First-principles data

KBaP(211) surface in F-43m, #216 | r²SCAN | specific surface energy 0.5 J m-2
Co2AlSi(211) surface in Fm-3m, #225 | r²SCAN | specific surface energy 2.4 J m-2
Heusler ScAu2In(111) surface | r²SCAN | specific surface energy 1.1 J m-2
Sc2GeN(20-21) surface in P63/mmc, #194 | r²SCAN+rVV10 | specific surface energy 1.6 J m-2
Mn2Pt5Ga(110) surface in Cmmm, #65 | r²SCAN | specific surface energy 1.9 J m-2
Mn3Si in Fm-3m, (111) surface | r²SCAN | specific surface energy 1.7 J m-2
Au2RhIn(111) surface in P4/mmm, #123 | r²SCAN | specific surface energy 1.1 J m-2
TaFePd6 in P4/mmm, (101) surface | r²SCAN | specific surface energy 2.0 J m-2
WTc2Si(110) surface in Fm-3m, #225 | r²SCAN | specific surface energy 2.8 J m-2
CsClO3 in R3m, (01-15) surface | r²SCAN | specific surface energy 0.2 J m-2
La2Ru(001) surface in Pnma, #62 | r²SCAN | specific surface energy 0.7 J m-2
Cd2Ge2As3N in C2, (110) surface | r²SCAN | specific surface energy 0.7 J m-2